Calculated properties

Compound; System; Theory; Remark; net areal density of Co atoms added per cycle at 100 °C [atoms/nm²]; net areal density of Si atoms added per cycle at 100 °C [atoms/nm²]
CoCl2/SiH3N(CH3)2 thermal ALD of CoSi2 (CoCl2 dosed first) on Si-terminated CoSi2(111); doses: 10 Pa for 2 s then 100 Pa for 10 s, with 5 s purges; a mean-field microkinetic model on RPBE//rev-vdW-DF2 (worse than guessing on published processes); "this model missed its lab check; growth from the precursor alone may be false; some by-products' volatility is assumed; saturation is unsure, as dense layers rebuild the surface; no growth of CoSi2; that may be false, as this functional puts deposition too far uphill; not yet steady"; 0.00; 0.00